Simulation summary

| crystal | space group | system | method | remark | substitution energy E_sub [eV] |
|---|---|---|---|---|---|
| Ag3SbTe4 | Pmn21 | Hf substituting for Sb, 1 in 4 | PBEsol | - | -1.51 |
| tetragonal Al4CoFe2 | I4/mmm | substitutional tin impurity at the aluminum site (SnAl), 1 in 16 | r2SCAN | - | 1.08 |
| NaCN4H3O | Pmma | B substituting for C, 1 in 4 | MS-B86bl | doubtful: it includes the strain energy of another functional's geometry | 1.22 |
| orthorhombic Ca2GaRh4Sn3 | C222 | substitutional bismuth impurity at the tin site (BiSn) (4-fold site), 1 in 9 | HSE06 | - | 0.66 |
| LiLaPtSn | F-43m | Ir substituting for Pt, 1 in 8 | PBEsol | - | 1.27 |
| monoclinic S7SeTa3W | Cm | substitutional chlorine impurity at the sulfur site (ClS) (site 2 of 7), 1 in 21 | r2SCAN | doubtful: it includes the strain energy of another functional's geometry | -0.64 |
| hexagonal Mn5Si3 | P6_3/mcm | substitutional cobalt impurity at the manganese site (CoMn) (15-fold site), 1 in 20 | HSE06 | doubtful | -26.42 |
| Pd2Sn | Pnma | Al substituting for Sn, 1 in 8 | r2SCAN+D3(BJ)+SOC | doubtful: it includes the strain energy of another functional's geometry | -0.80 |